Calculated properties

- amorphous Si3N4 with 4.3 NH2 and 4.3 NH per nm², reaction N-H* + Ru(dmpd)2 → N-Ru(dmpd)* + Hdmpd (Ru(dmpd)2 = bis(2,4-dimethylpentadienyl)ruthenium) at a full inhibitor layer of acetylacetone (enol) (bound by Hacac + NH2* → C5H7O2* + NH3; 3.4 per nm²), less one molecule per cell,, 1.16 nm² cell: ωB97M-V//r2SCAN+rVV10 (remark: not checked against measurements; a higher saddle may lie on the way; its edge-sharing tetrahedra may be unusually reactive; one patch of a glass that a learned potential made; the slab has a lower form) energy of the transition state with respect to the separated reactants 1.86 eV, transition-state energy relative to the adsorbed state 2.83 eV, transition-state energy difference between the inhibited and uninhibited surfaces (inhibited − uninhibited, each at its best site) 1.28 eV
- amorphous Al2O3 with 7.2 OH/nm², reaction MoCl5 → MoCl4* + Cl* at a full inhibitor layer of butylsilane (bound by SiH3(nBu) + H* → SiC4H11* + H2; 2.7 per nm²), slab cell with a surface area of 1.11 nm²: optB88-vdW//r2SCAN+rVV10 (remark: not checked against measurements; an unconfirmed saddle; one patch of a glass that a learned potential made; the slab has a lower form) energy of the transition state with respect to the separated reactants -0.20 eV, transition-state energy relative to the adsorbed state 0.95 eV, transition-state energy difference between the inhibited and uninhibited surfaces (inhibited − uninhibited, each at its best site) 1.38 eV
- amorphous SiO2 with 4.1 OH per nm², reaction O-H* + AlMe3 → O-AlMe2* + CH4 (AlMe3 = trimethylaluminium) at a full inhibitor layer of (dimethylamino)trimethylsilane (bound by SiMe3(NMe2) + H* → SiC3H9* + C2H7N; 2.8 per nm²), 1.45 nm² cell: ωB97M-V//r2SCAN+rVV10 (remark: not checked against measurements; one patch of a glass that a learned potential made; the slab has a lower form) energy of the transition state with respect to the separated reactants 0.43 eV, transition-state energy relative to the adsorbed state 1.05 eV, transition-state energy difference between the inhibited and uninhibited surfaces (inhibited − uninhibited, each at its best site) 1.15 eV, ΔE, separated reactants → adsorbed products -1.77 eV, ΔEr for non-interacting reactants going to non-interacting products -1.81 eV
- amorphous HfO2 with 6.7 OH/nm², reaction O-H* + HfCp(NMe2)3 → O-Hf(C5H5)(NMe2)2* + HNMe2 (HfCp(NMe2)3 = (cyclopentadienyl)tris(dimethylamido)hafnium) at a full inhibitor layer of ethanol (bound by EtOH + OH* → C2H5O* + H2O; 5.9 per nm²), less one molecule per cell,, slab cell with a surface area of 1.19 nm²: ωB97M-V//r2SCAN+rVV10 (remark: not checked against measurements; one patch of a glass that a learned potential made) energy of the transition state with respect to the separated reactants 1.07 eV, transition-state energy relative to the adsorbed state 2.14 eV, transition-state energy difference between the inhibited and uninhibited surfaces (inhibited − uninhibited, each at its best site) 2.87 eV, ΔE, separated reactants → adsorbed products 0.99 eV, ΔEr for non-interacting reactants going to non-interacting products 0.02 eV